Calculated properties

Calculations on (2,4-dimethylpentadienyl)(ethylcyclopentadienyl)ruthenium adsorbed on bare Mo(110) (coverage 0.89 per nm², intact) with rev-vdW-DF2 (remark: partly dissociated, with a bond stretched by over 18%) yield a shortest adsorbate–surface Ru–Mo distance of 2.64 Å.
Calculations on tricarbonyl(2,3-dimethylbutadiene)ruthenium adsorbed on bare β-Mo2N(001) (undissociated, 0.69 molecules/nm²) with vdW-DF2 (remark: partly dissociated, with a bond stretched by over 18%; the surface is metastable, as it has a lower form) yield a shortest adsorbate–surface Ru–Mo distance of 2.75 Å.